Computed values

Within DFT (PBEsol), Ti in fcc Ir: grain-boundary diffusion, Σ9 (221)[1-10] symmetric tilt (remark: the same calculation in r2SCAN missed its lab check) is found to have an activation energy for diffusion along [1-10] (including any defect formation energy) of 3.19 eV, an activation energy for diffusion along [11-4] (including any defect formation energy) of 3.68 eV, an activation energy difference relative to bulk diffusion, along the easiest direction of -1.61 eV and a Q_gb,min − Q_bulk + E_seg of -1.82 eV. Within RPBE, Be diffusion along the Σ11 [1-10] symmetric tilt boundary with a (113) boundary plane in fcc Rh (remark: the same calculation in r2SCAN missed its lab check) is found to have an activation energy for diffusion along [1-10] (including any defect formation energy) of 2.26 eV, an activation energy for diffusion along [33-2] (including any defect formation energy) of 2.60 eV, an activation energy difference relative to bulk diffusion, along the easiest direction of -0.52 eV and a Q_gb,min − Q_bulk + E_seg of -0.74 eV. F diffusion in bulk Ru was studied in r2SCAN meta-GGA (remark: this method missed its lab check), where its Arrhenius activation energy for diffusion, including any point-defect formation term equals 1.94 eV. Within r2SCAN meta-GGA, Si diffusion along the coincidence interface of Mo(110) with Ta-terminated WC-type TaN(0001) (15:14 lattice match, 0.4° rotation, strains of 1.4% and -0.7% in TaN) (remark: this method missed its lab check; an idealized interface) is found to have an activation energy for diffusion along [-111] (including any defect formation energy) of 4.36 eV and an activation energy for diffusion along [1-12] (including any defect formation energy) of 4.17 eV. Within RPBE, Co diffusion along the coincidence interface of Cu(111) with N-terminated WC-type TaN(0001) (4:3 lattice match, 30° rotation, strains of -0.6% and -0.6% in TaN) (remark: the same calculation in r2SCAN missed its lab check; an idealized interface) is found to have an activation energy for diffusion along [-101] (including any defect formation energy) of 0.92 eV, an activation energy for diffusion along [1-21] (including any defect formation energy) of 0.92 eV, an activation energy difference relative to bulk diffusion, along the easiest direction of -0.93 eV and a Q_gb,min − Q_bulk + E_seg of -1.33 eV. Ga migration in bulk Cu was studied in r2SCAN meta-GGA (remark: this method missed its lab check), where its Arrhenius activation energy for diffusion, including any point-defect formation term equals 1.87 eV. Within RPBE, interfacial diffusion of Ge along the Ti-terminated Cu(111)–TiN(111) coincidence boundary (4:3 lattice match, 30° rotation, strains of -2.4% and -2.4% in TiN) (remark: the same calculation in r2SCAN missed its lab check; an idealized interface) is found to have an activation energy for diffusion along [-101] (including any defect formation energy) of 1.07 eV and an activation energy for diffusion along [1-21] (including any defect formation energy) of 1.07 eV. O GB diffusion in bcc Mo (along the Σ3(111)[1-10] STGB) was studied in DFT (PBEsol) (remark: the same calculation in r2SCAN missed its lab check), where its activation energy for diffusion along [1-10] (including any defect formation energy) equals 1.64 eV and its activation energy for diffusion along [11-2] (including any defect formation energy) equals 1.64 eV.